DFT results

Q: What does r2SCAN+D3(BJ) give for the Ti_Ge defect in tetragonal Zr₃GeO₈ [I4̄2m, No. 121] (substituted fraction x = 1/4)?
A: The calculated maximum gap around the Fermi energy is 4.063 eV and the calculated E_gap (HOMO-LUMO) is 4.063 eV.

Q: What does DFT (r2SCAN) give for monoclinic TaV₂N [C2/m, No. 12]?
A: The density of states within about 0.2 eV of the Fermi energy is 0.507 states/eV per atom and the mean Fermi speed is 3.477 10⁵ m/s.